First-principles data

When the transition state of the gas-phase silylation Rh(acac)(cod) + SiH4 → Rh(SiH3)(cod) + Hacac (singlet path, step 2 of 2; Hacac: acetylacetone (enol), acac: acetylacetonate, cod: 1,5-cyclooctadiene) is calculated with ωB97X-D3(BJ), the magnitude of the imaginary frequency is 182 cm-1, the Rh-H distance (additional bond between the two reactants) is 1.52 Å, the Rh-H Mayer bond order (additional bond between the two reactants) is 0.72 and the total Hirshfeld charge on the first reactant's atoms is 0.12 e.